When the (010) surface of ZrTi4Ir (C2/m) (4.5 Å film) is calculated with SG4, the density of states within about 0.2 eV of the Fermi level is 1.517 states/eV per atom.